{"formula": "gas-phase reaction Y(vinyl)3 → Y(vinyl)2 + vinyl", "xc": "a collision-limit estimate on ωB97M-V//PBE0-D3(BJ)", "remark": "not checked against measurements", "upper bound on log10(k∞/s⁻¹) at 200 °C": -19.7, "upper bound on log10(k∞/s⁻¹) at 300 °C": -12.9, "upper bound on log10(k∞/s⁻¹) at 400 °C": -8.1}
{"formula": "the gas-phase reaction ZrCl3(NCO) → ZrCl3 + NCO", "xc": "a collision-limit estimate on ωB97M-V//PBE0-D3(BJ)", "remark": "not checked against measurements", "upper bound on log10(k∞/s⁻¹) at 200 °C": -34.6, "upper bound on log10(k∞/s⁻¹) at 300 °C": -25.3, "upper bound on log10(k∞/s⁻¹) at 400 °C": -18.8}
{"formula": "gas-phase reaction Zn(hmds)2 → Zn(hmds) + hmds", "case": "hmds: bis(trimethylsilyl)amido", "xc": "a collision-limit estimate on PBE0-D3(BJ)", "remark": "not checked against measurements", "upper bound on log10(k∞/s⁻¹) at 200 °C": -21.9, "upper bound on log10(k∞/s⁻¹) at 300 °C": -14.3, "upper bound on log10(k∞/s⁻¹) at 400 °C": -9.0}
{"formula": "the gas-phase reaction HfH(NMe2)3 → Hf(NMe2)3 + H", "xc": "a collision-limit estimate on r2SCAN-D4//PBE0-D3(BJ)", "remark": "not checked against measurements", "upper bound on log10(k∞/s⁻¹) at 200 °C": -20.2, "upper bound on log10(k∞/s⁻¹) at 300 °C": -13.8, "upper bound on log10(k∞/s⁻¹) at 400 °C": -9.3}
{"formula": "gas-phase reaction RuF4 → RuF3 + F", "xc": "a collision-limit estimate on r2SCAN-D4//PBE0-D3(BJ)", "remark": "not checked against measurements", "upper bound on log10(k∞/s⁻¹) at 200 °C": -25.5, "upper bound on log10(k∞/s⁻¹) at 300 °C": -18.0, "upper bound on log10(k∞/s⁻¹) at 400 °C": -12.7}
{"formula": "gas-phase reaction BBr3(py) → BBr3 + pyridine", "case": "py: pyridine", "xc": "a collision-limit estimate on ωB97M(2)//PBE0-D3(BJ)", "remark": "not checked against measurements", "upper bound on log10(k∞/s⁻¹) at 200 °C": 4.8, "upper bound on log10(k∞/s⁻¹) at 300 °C": 7.2, "upper bound on log10(k∞/s⁻¹) at 400 °C": 8.9}
{"formula": "gas-phase reaction ZnFCl → ZnF + Cl", "xc": "a collision-limit estimate on r2SCAN-D4//PBE0-D3(BJ)", "remark": "not checked against measurements", "upper bound on log10(k∞/s⁻¹) at 200 °C": -30.3, "upper bound on log10(k∞/s⁻¹) at 300 °C": -22.1, "upper bound on log10(k∞/s⁻¹) at 400 °C": -16.4}
{"formula": "the gas-phase reaction Ru(mmp)3 → Ru(mmp)2 + mmp", "case": "mmp: 1-methoxy-2-methyl-2-propoxo", "xc": "a collision-limit estimate on ωB97M-V//PBE0-D3(BJ)", "remark": "not checked against measurements", "upper bound on log10(k∞/s⁻¹) at 200 °C": -11.1, "upper bound on log10(k∞/s⁻¹) at 300 °C": -5.4, "upper bound on log10(k∞/s⁻¹) at 400 °C": -1.4}
{"formula": "gas-phase reaction Mo(CO)5(py) → Mo(CO)4(py) + CO", "case": "py: pyridine", "xc": "a collision-limit estimate on PBE0-D3(BJ)", "remark": "not checked against measurements", "upper bound on log10(k∞/s⁻¹) at 200 °C": 1.3, "upper bound on log10(k∞/s⁻¹) at 300 °C": 4.4, "upper bound on log10(k∞/s⁻¹) at 400 °C": 6.6}
{"formula": "gas-phase reaction HfF4(OMe2) → HfF4 + Me2O", "xc": "a collision-limit estimate on CCSD(T)//PBE0-D3(BJ)", "remark": "not checked against measurements", "upper bound on log10(k∞/s⁻¹) at 200 °C": 7.3, "upper bound on log10(k∞/s⁻¹) at 300 °C": 9.0, "upper bound on log10(k∞/s⁻¹) at 400 °C": 10.2}
{"formula": "the gas-phase reaction AlH2Br → AlH2 + Br", "xc": "a collision-limit estimate on ωB97M(2)//PBE0-D3(BJ)", "remark": "not checked against measurements", "upper bound on log10(k∞/s⁻¹) at 200 °C": -31.6, "upper bound on log10(k∞/s⁻¹) at 300 °C": -23.3, "upper bound on log10(k∞/s⁻¹) at 400 °C": -17.4}
{"formula": "gas-phase reaction ZnHBr → ZnH + Br", "xc": "a collision-limit estimate on CCSD(T)//PBE0-D3(BJ)", "remark": "not checked against measurements", "upper bound on log10(k∞/s⁻¹) at 200 °C": -28.6, "upper bound on log10(k∞/s⁻¹) at 300 °C": -20.8, "upper bound on log10(k∞/s⁻¹) at 400 °C": -15.4}
{"formula": "gas-phase reaction Fe(C2Me2)(CO)4 → Fe(C2Me2)(CO)3 + CO", "case": "C2Me2: 2-butyne", "xc": "a collision-limit estimate on ωB97M(2)//PBE0-D3(BJ)", "remark": "not checked against measurements", "upper bound on log10(k∞/s⁻¹) at 200 °C": 7.8, "upper bound on log10(k∞/s⁻¹) at 300 °C": 9.6, "upper bound on log10(k∞/s⁻¹) at 400 °C": 10.8}
{"formula": "gas-phase reaction GaH2(OEt) → GaH2 + OEt", "xc": "a collision-limit estimate on r2SCAN-D4//PBE0-D3(BJ)", "remark": "not checked against measurements", "upper bound on log10(k∞/s⁻¹) at 200 °C": -22.3, "upper bound on log10(k∞/s⁻¹) at 300 °C": -15.1, "upper bound on log10(k∞/s⁻¹) at 400 °C": -10.1}
{"formula": "gas-phase reaction AlMe2Et → AlMeEt + Me", "xc": "a collision-limit estimate on CCSD(T)//PBE0-D3(BJ)", "remark": "not checked against measurements", "upper bound on log10(k∞/s⁻¹) at 200 °C": -20.6, "upper bound on log10(k∞/s⁻¹) at 300 °C": -14.0, "upper bound on log10(k∞/s⁻¹) at 400 °C": -9.3}
{"formula": "gas-phase reaction ZrCl3I → ZrCl3 + I", "xc": "a collision-limit estimate on ωB97M-V//PBE0-D3(BJ)", "remark": "not checked against measurements", "upper bound on log10(k∞/s⁻¹) at 200 °C": -17.7, "upper bound on log10(k∞/s⁻¹) at 300 °C": -11.7, "upper bound on log10(k∞/s⁻¹) at 400 °C": -7.5}
{"formula": "gas-phase reaction InH2(OH) → InH2 + OH", "xc": "a collision-limit estimate on ωB97M-V//PBE0-D3(BJ)", "remark": "not checked against measurements", "upper bound on log10(k∞/s⁻¹) at 200 °C": -25.4, "upper bound on log10(k∞/s⁻¹) at 300 °C": -17.9, "upper bound on log10(k∞/s⁻¹) at 400 °C": -12.7}
{"formula": "gas-phase reaction RhCp(CO)(NCMe) → RhCp(NCMe) + CO", "case": "NCMe: acetonitrile", "xc": "a collision-limit estimate on ωB97M-V//PBE0-D3(BJ)", "remark": "not checked against measurements", "upper bound on log10(k∞/s⁻¹) at 200 °C": -2.9, "upper bound on log10(k∞/s⁻¹) at 300 °C": 0.9, "upper bound on log10(k∞/s⁻¹) at 400 °C": 3.5}
{"formula": "the gas-phase reaction Fe(dmae)2 → Fe(dmae) + dmae", "case": "dmae: 2-dimethylaminoethoxo", "xc": "a collision-limit estimate on ωB97M(2)//PBE0-D3(BJ)", "remark": "not checked against measurements; the functionals disagree widely; a ground state's spin is unsure", "upper bound on log10(k∞/s⁻¹) at 200 °C": -30.0, "upper bound on log10(k∞/s⁻¹) at 300 °C": -21.1, "upper bound on log10(k∞/s⁻¹) at 400 °C": -14.8}
{"formula": "gas-phase reaction SiH3(nPr) → SiH3 + nPr", "xc": "a collision-limit estimate on ωB97M-V//PBE0-D3(BJ)", "remark": "not checked against measurements", "upper bound on log10(k∞/s⁻¹) at 200 °C": -20.5, "upper bound on log10(k∞/s⁻¹) at 300 °C": -13.6, "upper bound on log10(k∞/s⁻¹) at 400 °C": -8.8}
{"formula": "gas-phase reaction BiF3 → BiF2 + F", "xc": "a collision-limit estimate on ωB97M(2)//PBE0-D3(BJ)", "remark": "not checked against measurements", "upper bound on log10(k∞/s⁻¹) at 200 °C": -30.2, "upper bound on log10(k∞/s⁻¹) at 300 °C": -22.0, "upper bound on log10(k∞/s⁻¹) at 400 °C": -16.2}
{"formula": "gas-phase reaction Zr(iBu)Cl3 → ZrCl3 + iBu", "xc": "a collision-limit estimate on CCSD(T)//PBE0-D3(BJ)", "remark": "not checked against measurements", "upper bound on log10(k∞/s⁻¹) at 200 °C": -11.8, "upper bound on log10(k∞/s⁻¹) at 300 °C": -6.3, "upper bound on log10(k∞/s⁻¹) at 400 °C": -2.4}
{"formula": "gas-phase reaction Co(CO)2(NO)(py) → Co(CO)(NO)(py) + CO", "case": "py: pyridine", "xc": "a collision-limit estimate on ωB97M-V//PBE0-D3(BJ)", "remark": "not checked against measurements; the functionals disagree widely; spin-contaminated", "upper bound on log10(k∞/s⁻¹) at 200 °C": 7.3, "upper bound on log10(k∞/s⁻¹) at 300 °C": 9.2, "upper bound on log10(k∞/s⁻¹) at 400 °C": 10.5}
{"formula": "the gas-phase reaction Te(iPr)Cl → TeCl + iPr", "xc": "a collision-limit estimate on PBE0-D3(BJ)", "remark": "not checked against measurements; spin-orbit coupling is treated only roughly", "upper bound on log10(k∞/s⁻¹) at 200 °C": -3.4, "upper bound on log10(k∞/s⁻¹) at 300 °C": 0.4, "upper bound on log10(k∞/s⁻¹) at 400 °C": 3.1}